Computed values

Task: estimate the rev-vdW-DF2 result for IrO(chd)* → Ir(chd)* + O* on the Ir(100) surface (chd: 1,3-cyclohexadiene) (remark: this method puts whole depositions too far uphill).
Answer: ΔE_rxn (species adsorbed separately) -0.18 eV

Task: estimate the r2SCAN result for the vacancy-Al pair (VO–AlSc) in C-type O3Sc2 (charge +2, on the Sc site with 6 O at 2.08 to 2.16 Å, atom: Sc with 5 O at 1.97 to 2.10 Å, 2.3 Å from the defect).
Answer: net Bader charge on Sc in the ground state 2.03 e and change in Sc Bader charge relative to the perfect crystal -0.05 e